When a free-standing 0.76 nm diameter [100] nanowire of HfN (hafnium mononitride) [#225] (18 atoms per repeat, as Hf9N9, 300 K, current along the wire) is calculated with RPBE on rescaled r2SCAN geometries (remark: not checked against measurements), the ballistic conductance at -0.2 eV relative to the Fermi level is 5.05 G₀, the ballistic conductance at -0.1 eV relative to the Fermi level is 5.70 G₀, the ballistic conductance at +0.1 eV relative to the Fermi level is 8.08 G₀ and the ballistic conductance at +0.2 eV relative to the Fermi level is 9.40 G₀.